{"compound": "aluminum nitride", "system": "B_Al–B_Al complex, charge +1, spin 1/2, about C1 symmetry, nucleus: Al with 4 N at 1.88 to 1.93 Å, 4.29 Å from the atom with the most spin", "method": "PBEsol on HSE06 geometries", "quadrupole coupling eQVzz/h of ²⁷Al [MHz]": 2.41, "net spin on the atom (in its Voronoi cell) [electrons]": 0.014}
{"compound": "θ-Al2O3", "space_group": "C2/m", "system": "interstitial H next to interstitial H, charge +1, spin 1/2, about C1 symmetry, nucleus: Al with 6 O at 1.85 to 2.01 Å, 3.99 Å from the atom with the most spin", "method": "r2SCAN on HSE06 geometries", "remark": "this charge is never the stable one", "quadrupole coupling eQVzz/h of ²⁷Al [MHz]": 3.03, "net spin on the atom (in its Voronoi cell) [electrons]": 0.005}